Calculations on Ba$_{3}$Ni$_{2}$O$_{8}$Sr (Amm2, orthorhombic) with PBEsol yield a ρ of 6.427 g/cm³, an average nearest-neighbor distance of 2.116 Å, a lattice parameter a of 5.509 Å, a b lattice parameter of 5.506 Å, a c of 12.69 Å and an average distance from Ba to its 9 nearest neighbors of 2.708 Å.
Calculations on Al3GaN4 (I-42m) with r²SCAN yield a ρ of 4.027 g/cm³, an average nearest-neighbor distance of 1.896 Å, a lattice parameter a of 4.402 Å, a c of 8.799 Å and an average distance from Al to its 4 nearest neighbors of 1.889 Å.
With PBEsol, we obtain for RbLiH2Br2Cl2 (C2) a ρ of 2.749 g/cm³, an average nearest-neighbor distance of 1.921 Å, a lattice parameter a of 10.23 Å, a b lattice parameter of 7.836 Å, a c of 5.863 Å and an angle β between the conventional lattice vectors a and c of 123.3 °.
Calculations on NaScP2O7 (C2) with HSE06 yield a ρ of 3.090 g/cm³, an average nearest-neighbor distance of 1.641 Å, a lattice parameter a of 6.745 Å, a b lattice parameter of 8.538 Å, a c of 4.607 Å and an angle β between the conventional lattice vectors a and c of 101.6 °.